Simulation summary

At the DFT-r2SCAN level, Sc4O [Cmce] shows a formation energy of -1.27 eV/atom. According to DFT-r2SCAN, rock-salt ScN [Fm-3m] has a shear modulus of 169 GPa and a modulus of elasticity of 401 GPa. At the rev-vdW-DF2 level, Bi4PoTe4Se [P2/m] shows a computed smallest direct gap of 0.06 eV. According to DFT-HSE06, ScAlCO [P63mc] has a computed band gap E_g of 2.17 eV. At the DFT-HSE06 level, rutile tin dioxide [P42/mnm] shows a formation energy of -1.69 eV/atom. As measured, it has a formation enthalpy of -138.1 kcal/mol, or -1.996 eV/atom (291 K). At the HSEsol level, Na2W4O13 [P-1] shows a formation energy of -2.12 eV/atom. According to r2SCAN+rVV10, magnesite (magnesium carbonate) [R-3c] has a crystallographic density D_x of 3.05 g cm⁻³, a signed distance to the hull of all other phases (positive above) of -178 meV atom⁻¹ and a cohesive energy E_c of 5.87 eV/atom. In the lab, it shows a density of 3 g/cm³ (magnesite) and a cohesive energy of 2707.7 kJ/mol (298.15 K, atomisation enthalpy at 298 K). According to DFT-HSE06, Ca2SbN3 [C2/m] has a computed smallest direct gap of 2.32 eV. According to DFT-r2SCAN, Na2HfGeO5 [Pna21] (no spin) has a formation energy of -2.52 eV/atom. According to r2SCAN+rVV10, FeScAlCrTe6 [P-31c] has a maximum local magnetic moment of 3.45 μB, a volume magnetization μ_0M of 0.00 T, a Fermi-level spin polarization magnitude of 0.00 % and a ferromagnetic stabilization energy relative to the lowest competing magnetic order of -34 meV per magnetic atom. At the r2SCAN+U level, BaFe4O7 [P-31c] shows a shear modulus of 56 GPa and a modulus of elasticity of 148 GPa. At the DFT-r2SCAN level, ScHf3N5 [Pbam] shows a crystallographic density D_x of 10.01 g cm⁻³, a signed distance to the hull of all other phases (positive above) of 32 meV atom⁻¹ and a cohesive energy E_c of 7.14 eV/atom.